crystalline GaAs (F-43m) containing 6.25 Cd_Ga impurities per hundred Ga sites (1.4×10²¹ cm⁻³) (periodic neutral impurities, r2SCAN lattice of the undoped host, spin-orbit coupling neglected) was studied in r2SCAN (remark: the same calculation in HSE06 missed its lab check), where its calculated change in the band gap on doping (between the host-like band edges) equals -0.040 eV.
the formation of [MoO$_{2}$(C$_{2}$HO$_{4}$)$_{2}$(H$_{2}$O)$_{2}$] from [MoO$_{2}$(C$_{2}$O$_{4}$)(H$_{2}$O)$_{2}$] and C$_{2}$H$_{2}$O$_{4}$ in aqueous solution (ligand, in any protonation state: oxalate) was studied in PBE0-D3(BJ)/SMD//B3LYP-D4 with no outer waters (remark: not checked against measurements, and ωB97M-V/SMD's mean absolute error on binding constants is 8.1 log units), where its log10 of the equilibrium constant at 25 °C equals -4.5.
the reaction Al(CH$_{3}$)$_{2}$Cl(g) + Si$_{2}$H$_{6}$(g) → Al(SiH$_{3}$)(CH$_{3}$)Cl(g) + SiH$_{3}$CH$_{3}$(g) was studied in transition-state theory with Eckart tunneling on r2SCAN-D4//ωB97X-D3(BJ) (remark: not checked against measurements), where its log10 of the rate constant in cm³ molecule⁻¹ s⁻¹ (100 °C, high-pressure limit) equals -33.0, its log10 of the rate constant in cm³ molecule⁻¹ s⁻¹ (200 °C, high-pressure limit) equals -29.3, its log10 of the rate constant in cm³ molecule⁻¹ s⁻¹ (300 °C, high-pressure limit) equals -26.8 and its log10 of the rate constant in cm³ molecule⁻¹ s⁻¹ (400 °C, high-pressure limit) equals -25.0.
Within r2SCAN+rVV10, polar o-ZrO$_{2}$ with 6.25% of the cations replaced by Gd and 1.56% of the O sites left vacant as compensation (biaxially strained (-2%) (001) film, single Zr$_{30}$Gd$_{2}$O$_{63}$ SQS, coherent polarization reversal, O-crossing path through Pbcm (cation planes traversed)) (remark: this method missed its lab check; real films switch at far lower fields) is found to have an intrinsic coercive field from the path's steepest slope (forward) of 15.5 MV/cm and an intrinsic coercive field from the path's steepest slope (backward) of 13.6 MV/cm.
Within harmonic transition-state theory on rev-vdW-DF2, cyclo[CCHCH$_{2}$CH(O)CHCH]* → cyclo[CCHCHCH(O)CHCH]* + H* on Ru(10-15) (remark: this method missed its lab check on barriers) is found to have a log10 of the forward rate constant in s⁻¹ (200 °C) of 9.2, a log10 of the forward rate constant in s⁻¹ (300 °C) of 9.9, a log10 of the forward rate constant in s⁻¹ (400 °C) of 10.3 and a log10 of the backward rate constant in s⁻¹ (300 °C, per site at unit coverages) of 3.6.
Within LDA, Ga$_{0.75}$Sc$_{0.25}$N (wurtzite), Gd content 4.17% of cation sites (zero pressure, one Ga$_{34}$Sc$_{12}$Gd$_{2}$N$_{48}$ SQS, single-domain state) (remark: not checked against measurements) is found to have an elastic constant C11 of 287 GPa, an elastic constant C12 of 146 GPa, an elastic constant C13 of 125 GPa, an elastic constant C33 of 246 GPa and an elastic constant C44 of 74 GPa.
Within collision-limit rate theory on CCSD(T)//ωB97X-D3(BJ), the protonolysis reaction SnCl$_{2}$(g) + CH$_{3}$OH(g) → Sn(CH$_{3}$O)Cl(g) + HCl(g) (remark: the same calculation in ωB97M-V missed its lab check on rates; no saddle was found, and the real rate may be far lower) is found to have a log10 of an upper bound on the rate constant in cm³ molecule⁻¹ s⁻¹ (100 °C, high-pressure limit) of -16.3, a log10 of an upper bound on the rate constant in cm³ molecule⁻¹ s⁻¹ (200 °C, high-pressure limit) of -15.0, a log10 of an upper bound on the rate constant in cm³ molecule⁻¹ s⁻¹ (300 °C, high-pressure limit) of -14.1 and a log10 of an upper bound on the rate constant in cm³ molecule⁻¹ s⁻¹ (400 °C, high-pressure limit) of -13.5.
The etch step (*O)(*Si)(*SiH)SiH + HCl(g) → (*O)(*SiH)SiHCl + *SiH (HCl breaking the Si-Si back bond; O inserted in one of its back bonds) on Si(100)-(2×1):H with one H per dimer atom (1.18 nm² slab model) was studied in r2SCAN+rVV10 (remark: its k-points omit Γ, so the gap may be too wide), where its highest occupied level of the slab (before the step, relative to vacuum) equals -5.34 eV and its lowest unoccupied level of the slab (before the step, relative to vacuum) equals -3.49 eV.
A surface N atom (bonded to Si, and to W of the adsorbate; accepting an H bond from N; level with the adsorbate-free surface's top heavy atom) beside the adsorbed product of the step N-H* + WCl5 → N-WCl4* + HCl on β-Si3N4(0001) with 6.0 NH2 and 6.0 NH per nm² (coverage 0.67 per nm²) was studied in r2SCAN+rVV10 (remark: the product may have lower forms), where its bond length N-Si equals 1.74 Å, its bond length N-W (to the adsorbate) equals 1.74 Å and its hydrogen-bond length from H to its acceptor (accepted from N) equals 1.89 Å.
Within a mean-field microkinetic model on rev-vdW-DF2 (worse than guessing on published processes), thermal atomic layer deposition of Rh on Rh(111) from RhCl₃ and HCOOH, with RhCl₃ dosed first (doses: 10 Pa for 2 s then 100 Pa for 10 s, with 5 s purges) (remark: this model missed its lab check; no growth of Rh; that may be false, as this functional puts deposition too far uphill; growth may be false, as a reactant would probably just condense) is found to have a net Rh growth per cycle (100 °C) of 0.00 atoms/nm².
Within r2SCAN+rVV10, the band of the antisymmetric deformation of CH3 bonded to Si (mixed with the antisymmetric deformation of CH3 bonded to N; 6 modes per cell) at the reacting site after the step SiMe3(NMe2) → SiMe3* + NMe2* on bare α-Al2O3(0001) (1.4 nm² cell) (remark: not checked against measurements; the product may have lower forms) is found to have an infrared intensity (per cell, field normal to the surface) of 12 km/mol.
Within r2SCAN, an interstitial B solute at the [001] Σ5 (210) symmetric tilt grain boundary in L1₂-structured Al$_{3}$Sc (one segregated atom for every 1.12 nm² of boundary) (remark: not checked against measurements) is found to have a segregation energy from an interstitial site in bulk Al3Sc (negative if bound) (most stable site) of -0.89 eV.
An In atom (bonded to 6 O; 3.73 Å from the defect) at an O vacancy (charge 0; the missing O was bonded to 3 In; nearest metals In at 1.7 Å, In at 2.0 Å, In at 2.1 Å, In at 3.7 Å and In at 3.7 Å) in amorphous In-Ga-O with In:Ga = 3:1 was studied in HSE06 on r2SCAN geometries (remark: such values missed their lab check, which had only other elements; a learned potential made the glass; the structure isn't a minimum in HSE06; it may ionize in a larger cell), where its quadrupole coupling C_Q of ¹¹⁵In equals -249 MHz.
Within r2SCAN+rVV10//rev-vdW-DF2, CH adsorbed on the Si-terminated HfSi(210) surface (b < c < a) (remark: the same calculation in rev-vdW-DF2 missed its lab check) is found to have a formation energy (against CH4(g) and H2(g)) of 1.15 eV.
Within DD-r2SCAN, Os on Si's site in 4H-SiC (space group P63mc) (in its lowest form at each charge) (remark: its two charges lie on unlike sites or axes; not checked against measurements) is found to have a transition level above valence band (+1/0) of 1.20 eV, a pressure coefficient of the transition level's height above the valence band (+1/0) of 4 meV/GPa and a pressure coefficient of the transition level's depth below the conduction band (+1/0) of -1 meV/GPa.
Si vacancy in ZrSi2 (space group Cmcm) (the 4c Si site whose nearest neighbor is Si at 2.39 Å) was studied in r2SCAN + defect scattering theory (remark: not checked against measurements; may not be converged with the cell's size), where its residual resistivity in the dilute limit (averaged over directions) equals 34.3 μΩ cm per at.%, its residual resistivity in the dilute limit (along a) equals 26.0 μΩ cm per at.%, its residual resistivity in the dilute limit (along b) equals 53.5 μΩ cm per at.% and its residual resistivity in the dilute limit (along c) equals 23.3 μΩ cm per at.%.
B on Si's site in alpha-quartz SiO2 (space group P3221) (charge +1, spin 1, about C2 symmetry) was studied in r2SCAN on HSE06 geometries (remark: a lower, rearranged state exists; HSE06, which gave the structure, may spread the hole too far), where its net spin on all the B atoms equals -0.03 electrons, its net spin on all the O atoms equals 2.06 electrons and its net spin on all the Si atoms equals -0.03 electrons.
An In atom (bonded to 6 O at 2.08 to 2.41 Å) in a-In–Ga–Zn–O with cation ratio In:Ga:Zn = 5:1:3 (no defects, quench #1) was studied in LAK on r2SCAN geometries (remark: such values missed their lab check, which had only other elements; a learned potential made the glass), where its quadrupole coupling C_Q of ¹¹⁵In equals 269 MHz.
Within HSE06 (partly with r2SCAN force constants) + T-matrix and Boltzmann transport, S on C's site in C (space group Fd-3m) (charge +1, 1 unpaired electron, no free-carrier scattering, 1e20 defects/cm³) (remark: the same calculation in r2SCAN missed its lab check on dopants that give free carriers; leaves out scattering by the defect's spin or reorientation; from a small supercell, whose images affect the defect strongly; the force constants are rough) is found to have a lattice thermal conductivity at 300 K (with only the defect's mass change) of 1070 W/(m K) and a lattice thermal conductivity at 300 K (with only the defect's force-constant change) of 777 W/(m K).
Within LDA, co-substituted antipolar Pbca-HfO$_{2}$ with La at a cation fraction of 12.5% and F at an anion fraction of 6.25% (cell and ions relaxed to zero stress, single Hf$_{28}$La$_{4}$O$_{60}$F$_{4}$ SQS cell) (remark: not checked against measurements) is found to have an energy relative to the polar Pca21 phase of -7.2 meV per formula unit.
Within transition-state theory on r2SCAN+rVV10, the reaction Ga(CH3)3(g) + NH2* → NH(Ga(CH3)2)* + CH4(g) (exchange with a surface group; the two bonds swap partners) at a surface Ga atom on otherwise H-terminated GaN(0001) (fractional H surface coverage 0.75, Ga-H at a neighbouring site, slab supercell with 1.05 nm² surface area per side) (remark: not checked against measurements; other bonds change too; the surface rearranged as it relaxed) is found to have a log10 of the rate of crossing the barrier in s⁻¹ (from the gas at 1 Torr, per free site, 700 °C) of -1.0, a log10 of the rate of crossing the barrier in s⁻¹ (from the gas at 1 Torr, per free site, 900 °C) of -0.8 and a log10 of the rate of crossing the barrier in s⁻¹ (from the gas at 1 Torr, per free site, 1100 °C) of -0.5.
A Cl atom (in Cl4Ta; bonded to Ta, and to Hf of the surface; Cl-Ta 2.49 Å, Cl-surface Hf 2.59 Å) of the adsorbed product of the step O-H* + TaCl5 → O-TaCl4* + HCl on hydroxylated m-HfO$_{2}$(-111) slab with 2.3 singly coordinated and 2.3 bridge-bonded OH groups per nm² of surface (at a coverage of 0.76/nm²) was studied in r2SCAN+rVV10 (remark: the product may have lower forms), where its height above the adsorbate-free surface's top heavy atom equals 1.0 Å.
Within r2SCAN+rVV10, Mo-substitutional N in freestanding ML MoSi$_{2}$N$_{4}$ (remark: such values missed their lab check) is found to have a transition level above valence band (+1/0) of 0.05 eV, a transition level below conduction band (+1/0) of 1.85 eV, a transition level relative to the vacuum level (+1/0) of -5.42 eV, a transition level above valence band (0/-1) of 1.06 eV, a transition level below conduction band (0/-1) of 0.84 eV and a transition level relative to the vacuum level (0/-1) of -4.41 eV.
Within optB88-vdW//rev-vdW-DF2, SiH$_{3}$SiHSiH$_{3}$* → SiH$_{3}$SiH* + SiH$_{3}$* on Co/Si-terminated CoSi(100) (remark: not checked against measurements) is found to have a reaction energy (each species adsorbed separately) of 0.41 eV.
A Ga atom (bonded to 4 O at 1.83 to 1.89 Å) in a-InGaZnO$_{4}$ (low density, 5.24 g/cc) (no defects, quench #6) was studied in r2SCAN with semicore states (remark: such values missed their lab check; a learned potential made the glass), where its quadrupole coupling C_Q of ⁷¹Ga equals -19.2 MHz.
Within RPBE//rev-vdW-DF2, the reaction TiCl4(g) + 4 SiH4(g) → TiSi2(s) + 2 SiCl2(g) + 8 H2(g) (remark: this method missed its lab check, putting depositions too far uphill) is found to have an electronic reaction energy of 2.94 eV, a reaction free energy with each gas at 1 bar (200 °C) of -0.14 eV, a reaction free energy with each gas at 1 bar (300 °C) of -0.71 eV and a reaction free energy with each gas at 1 bar (400 °C) of -1.30 eV.
IrH(PF$_{3}$)$_{4}$* on Si-terminated IrSi(011) (setting with b < a < c) was studied in detailed balance with unit sticking on r2SCAN+rVV10//rev-vdW-DF2 (remark: the same calculation in rev-vdW-DF2 missed its lab check on binding energies), where its log10 of the desorption rate constant in s⁻¹ (200 °C) equals 6.5, its log10 of the desorption rate constant in s⁻¹ (300 °C) equals 8.6 and its log10 of the desorption rate constant in s⁻¹ (400 °C) equals 10.1.
Within HSE06, a N$_{\mathrm{i}}$ center in cubic aluminum arsenide (remark: a lower state may be missing; this method missed its lab check) is found to have a transition level above valence band (+1/0) of 0.26 eV, a transition level below conduction band (+1/0) of 1.83 eV, a transition level above valence band (0/-1) of 1.21 eV, a transition level below conduction band (0/-1) of 0.88 eV, a transition level above valence band (-1/-3) of 1.70 eV and a transition level below conduction band (-1/-3) of 0.39 eV.
Within r2SCAN, wz-GaN:Zn,Ti with 25% Zn and 25% Ti as percentages of all cation sites (cell and ions relaxed to zero stress, single Ga$_{24}$Zn$_{12}$Ti$_{12}$N$_{48}$ SQS cell) (remark: not checked against measurements) is found to have a lattice constant a of 3.231 Å and a lattice constant c of 5.197 Å.
A surface Ti atom (bonded to 6 O, and to F of the adsorbate; 1.5 Å below the adsorbate-free surface's top heavy atom) beside reacted F2 (split into 2 × F (on Ti)) on clean (101)-oriented anatase-type TiO$_{2}$ surface (at a coverage of 0.86/nm²) was studied in r2SCAN+rVV10 (remark: other products may be lower), where its shortest bond length Ti-O equals 1.87 Å, its longest bond length Ti-O equals 2.12 Å and its bond length Ti-F (to the adsorbate) equals 1.97 Å.
Within a collision-limit estimate on r2SCAN-D4//PBE0-D3(BJ), the gas-phase reaction GaF3(OMe2) → GaF3 + Me2O (remark: not checked against measurements) is found to have a log10 of an upper bound on the high-pressure rate constant in s⁻¹ (200 °C) of 3.6, a log10 of an upper bound on the high-pressure rate constant in s⁻¹ (300 °C) of 6.0 and a log10 of an upper bound on the high-pressure rate constant in s⁻¹ (400 °C) of 7.7.
Within HSE06, freestanding SnO monolayer with one O vacancy (remark: such values missed their lab check) is found to have a transition level above valence band (+1/0) of 1.57 eV, a transition level below conduction band (+1/0) of 2.42 eV, a transition level relative to the vacuum level (+1/0) of -4.53 eV, a transition level above valence band (0/-1) of 3.26 eV, a transition level below conduction band (0/-1) of 0.73 eV and a transition level relative to the vacuum level (0/-1) of -2.84 eV.